Computed values

We ran DFT (r2SCAN) on copper magnesium oxide (CuMgO2) in P21/m, #11 and found that its spacing between the uppermost valence band and the next one of like spin is 0.06 eV.
We ran DFT (r2SCAN) on the La-Rh-Ag compound La2RhAg in R3m, #160 and found that its avg. Bader charge (La) is 1.33 e, its avg. Bader charge (Rh) is -1.69 e and its avg. Bader charge (Ag) is -0.98 e.
When the Zn-Ga-Al compound ZnGa4Al5 in Pmmm, #47 is calculated with DFT (r2SCAN), the mean Bader atomic volume of zinc is 17.0 Å3, the mean Bader atomic volume of gallium is 18.8 Å3 and the mean Bader atomic volume of aluminum is 14.1 Å3.
We ran DFT (r2SCAN) on the Y-Co-Sn compound YCoSn3 in I4mm, #107 and found that its yttrium electric field gradient (V_zz) is -0.78 ×10²¹ V/m², its (V_xx − V_yy)/V_zz at the Y site is 0.00, its cobalt electric field gradient (V_zz) is -2.96 ×10²¹ V/m², its (V_xx − V_yy)/V_zz at the Co site is 0.00, its Co NQCC (absolute value) is 30.1 MHz and its highest Co NQR frequency is 6.45 MHz.
When BaCaAs in I4/mmm is calculated with r2SCAN+rVV10, the free-carrier plasma frequency is 1.48 eV, the root-mean-square Fermi velocity is 3.46 ×10⁵ m/s, the ρ_0λ product is 80.9 ×10⁻¹⁶ Ω m², the smallest principal plasma frequency is 0.27 eV, the ħω_p (max) is 1.80 eV and the electrical resistivity times electron mean free path (ρ·λ) for transport along the best axis is 54.7 ×10⁻¹⁶ Ω m².
When CaRhF6 in R-3 is calculated with hybrid DFT (HSE06), the maximum absolute local magnetic moment on Rh (atomic-sphere integration) is 0.63 μ_B.
When the Zr-Ir compound Zr2Ir in Pnma, #62 is calculated with DFT (r2SCAN), the ρλ product along the least favorable axis is 24.6 ×10⁻¹⁶ Ω m².
We ran DFT (r2SCAN) on the La-Mn-Pd-Sn compound La2MnPd3Sn4 in P-4m2, #115 and found that its maximum local spin magnetic moment μ_spin within a sphere is 4.06 μ_B.
When the Mo-Ru-Al compound Mo2RuAl in Immm, #71 is calculated with DFT (r2SCAN), the imaginary dielectric function ε_2 (interband only) at 0.5 eV is 23, the imaginary dielectric function ε_2 (interband only) at 0.75 eV is 25, the imaginary dielectric function ε_2 (interband only) at 1 eV is 22, the imaginary dielectric function ε_2 (interband only) at 1.25 eV is 19, the imaginary dielectric function ε_2 (interband only) at 1.5 eV is 23 and the imaginary dielectric function ε_2 (interband only) at 2 eV is 26.
When C12H15Cl2CoN4O in P-1, #2 is calculated with r2SCAN+rVV10, the cobalt electric field gradient (V_zz) is 4.72 ×10²¹ V/m², the (V_xx − V_yy)/V_zz at the Co site is 0.67, the Co NQCC (absolute value) is 47.9 MHz, the highest Co NQR frequency is 9.78 MHz, the oxygen electric field gradient (V_zz) is -14.0 ×10²¹ V/m² and the (V_xx − V_yy)/V_zz at the O site is 0.85.
We ran r2SCAN+rVV10 shifted to the HSE06 gap on C12H8Cl5NO in P-1, #2 and found that its refractive index in the long-wavelength limit is 1.83, its high-frequency dielectric constant ε_∞ is 3.33, its real refractive index (589 nm) is 1.87, its static electronic birefringence is 0.302, its birefringence at a wavelength of 589 nm is 0.341 and its V_d is 22.
When the Cr-Mn-Co compound Cr2MnCo in Pmmm, #47 is calculated with DFT (r2SCAN), the volume is 12.4 Å³/atom.
When potassium cerium indium selenide (KCeInSe3) in P21/m, #11 is calculated with r2SCAN+rVV10, the volume is 30.7 Å³/atom.
We ran DFT (r2SCAN) on lanthanum rhodium carbide (LaRhC2) in Amm2, #38 and found that its ρλ product along the least favorable axis is 80.3 ×10⁻¹⁶ Ω m².
When Pr2Nb2O7Cl2 in C2/m is calculated with DFT (r2SCAN), the VB1–VB2 splitting is 0.15 eV.
We ran DFT (r2SCAN) on the Ni-Pd-Pt compound NiPd2Pt2 in R-3m, #166 and found that its ΔE_f is -0.09 eV/atom.
We ran DFT (r2SCAN) on strontium rhodium aluminum silicide (SrRhAlSi2) in I-4m2, #119 and found that its Re(ε) at 633 nm is 5.3 and its ε″(633 nm) is 18.
We ran r2SCAN+U+rVV10 on potassium lithium molybdenum chloride (KLiMoCl6) in Cc, #9 and found that its Li NQCC (absolute value) is 0.031 MHz, its highest Li NQR frequency is 0.016 MHz, its molybdenum electric field gradient (V_zz) is -15.0 ×10²¹ V/m², its (V_xx − V_yy)/V_zz at the Mo site is 0.04, its Mo NQCC (absolute value) is 8.00 MHz and its highest Mo NQR frequency is 2.40 MHz.
When palladium rhodium telluride (PdRh2Te6) in P-31m, #162 is calculated with r2SCAN+rVV10, the tellurium electric field gradient (V_zz) is 14.6 ×10²¹ V/m² and the (V_xx − V_yy)/V_zz at the Te site is 0.34.
When europium cadmium arsenide (EuCd2As2) in P-3m1, #164 is calculated with r2SCAN+rVV10, the volume is 24.6 Å³/atom.
We ran DFT (r2SCAN) on hafnium cobalt rhodium arsenide (Hf2CoRhAs2) in Pm, #6 and found that its electron effective mass along the a axis is 1.3 m_e, its electron effective mass along b is 2.1 m_e and its effective mass of electrons along the ab-plane normal is 9.4 m_e.
When CuMgSnS4 in Imma is calculated with DFT (r2SCAN), the centroid of the occupied S 3p PDOS (E_F = 0) is -2.48 eV.
We ran DFT (r2SCAN) on Pd4Ag3Te in I4/mmm and found that its reflectance at 450 nm is 50 %, its reflectance at 550 nm is 56 %, its reflectance at 633 nm is 59 % and its reflectance at 650 nm is 59 %.
We ran r2SCAN+U+rVV10 on rubidium potassium chromium chloride (Rb3K3CrCl8) in C2/m, #12 and found that its minimum chromium–chlorine bond distance d_min is 2.45 angstrom, its minimum potassium–chlorine bond distance d_min is 3.08 angstrom and its minimum rubidium–chlorine bond distance d_min is 3.20 angstrom.
When yttrium indium selenide (Y3InSe2) in Immm, #71 is calculated with hybrid DFT (HSE06), the calculated energy gap including spin-orbit interaction is 0.00 eV.
We ran DFT (r2SCAN) on silver rhodium oxide (Ag2Rh3O8) in C2/m, #12 and found that its magnetization M is 0.07 Bohr magnetons per atom.
We ran r2SCAN+U on BaMnO2Cl in Cmcm and found that its ΔE_f is -2.56 eV/atom.
When calcium aluminum antimonide (Ca3AlSb3) in Cmce, #64 is calculated with hybrid DFT (HSE06), the calculated bandgap energy is 0.94 eV. In experiments on Ca3AlSb3 (Pnma), the band gap is 0.65 eV.
When La2ZrN2S2 in I4/mmm, #139 is calculated with DFT (r2SCAN), the mean Bader atomic volume of lanthanum is 20.0 Å3, the mean Bader atomic volume of zirconium is 10.5 Å3, the mean Bader atomic volume of nitrogen is 14.1 Å3 and the mean Bader atomic volume of sulfur is 27.9 Å3.
When manganese titanium vanadium oxide (MnTiV2O6) in P1, #1 is calculated with r2SCAN+U, the m_h* (25° from b*) is 3.7 m_e, the hole effective mass m_h* at 8° from [001] is 7.7 m_e and the hole effective mass at 15° from [11−1] is 16 m_e.
When zinc scandium sulfide (ZnSc2S4) in Pnma, #62 is calculated with DFT (r2SCAN), the VB1–VB2 splitting is 0.00 eV.
When C19H15N2P in P-1, #2 is calculated with r2SCAN+rVV10, the VB1–VB2 splitting is 0.00 eV.